Simulation summary

Within revPBE+D3(BJ), a free-standing 2D crystal of rhombohedral InS (indium monosulfide) in R3m (4 ML) (remark: doubtful) is found to have an EA of 4.92 eV. Within PBE+D3(BJ), a free-standing 2D crystal of rhombohedral WSTe in R3m (layer number N = 1) (remark: doubtful) is found to have an EA of 4.40 eV. Within DFT (PBEsol), the (010) face of monoclinic ordered CuIn$_{0.5}$Al$_{0.5}$O$_2$ in C2/m (film 7.6 angstroms in thickness) is found to have an EA of 4.37 eV. Within r2SCAN+D3(BJ), a sheet of Janus SnSSe in P3m1 (3 layers) (remark: doubtful) is found to have an EA of 5.07 eV.